Calculated properties

Calculations on interstitial Zn in NbN in P-6m2 with r2SCAN meta-GGA yield a Bader charge of Zn of 0.16 e, a magnetic moment of Zn of 0 μB, a relaxation volume of 15.8 Å³, a shortest Zn-N distance of 1.87 Å and a shortest Zn-Nb distance of 2.38 Å.

With r2SCAN meta-GGA, we obtain for Zn on Ti's site in TiSi in Pnma a Bader charge of Zn of 0.37 e, a magnetic moment of Zn of 0 μB, a relaxation volume of 1.9 Å³, a shortest Zn-Si distance of 2.44 Å and a shortest Zn-Ti distance of 3.01 Å.

With r2SCAN meta-GGA, we obtain for a pair made of a Zn vacancy and H at an interstitial site in zinc-blende ZnS in F$\bar{4}$3m, No. 216 (charge -1, atom: Zn with 4 S at 2.27 to 2.38 Å, 3.7 Å from the defect) (remark: leaves out electrons in basins with no nucleus) a Bader charge of Zn (ground state) of 0.93 e and a change in the Bader charge of Zn (from the perfect crystal) of -0.01 e.

With r2SCAN on r2SCAN+rVV10 geometries, we obtain for a Zn atom (in C2H5Zn; bonded to C, and to 2 N of the surface) of the adsorbed product of the step N-H* + ZnEt2 → N-ZnEt* + C2H6 on AlN(10-10), with one NH2 on each top Al and one H on each top N (coverage 1.08 per nm²) (remark: the product may have lower forms) a Bader charge of Zn (ground state) of 0.93 e, a Bader charge of Zn (with the core hole, counting its charge) of 1.47 e and an adsorbate's gain of Bader electrons with the core hole (which overstates the charge transfer) of 0.27.

Calculations on a surface Zn atom (bonded to 2 O and 2 F, and to F of the adsorbate; 2.7 Å below the adsorbate-free surface's top heavy atom) beside reacted XeF2 (split into FXe (on O) and F (on Zn)) on wurtzite ZnO(10$\bar{1}$0) face after fluorination to 11.9 F atoms per nm² (coverage 0.75 per nm²) with r2SCAN on r2SCAN+rVV10 geometries (remark: the surface is metastable, as it has a lower form; other products may be lower) yield a Bader charge of Zn (ground state) of 1.39 e and a Bader charge of Zn (with the core hole, counting its charge) of 1.99 e.

Calculations on a pair made of Zn substituting for Al and Cu at an interstitial site in sapphire (Al$_{2}$O$_{3}$) (charge 0, atom: Zn with 6 O at 1.89 to 2.33 Å, part of the defect) with r2SCAN meta-GGA yield a Bader charge of Zn (ground state) of 1.32 e.